Simulation summary

Mg4Zn3NiO8 in P3m1 by r2SCAN (remark: doubtful: the cell and its end members may not have kept one structure) -> enthalpy of mixing ΔH_mix from the P3m1 end members MgZnO2 and MgNiO2 38.13 meV per atom
Mg2ZnNiO4 in Pm by SevenNet-0 (machine-learned potential) (remark: doubtful: the cell and its end members may not have kept one structure) -> enthalpy of mixing ΔH_mix from the P3m1 end members MgZnO2 and MgNiO2 32.31 meV per atom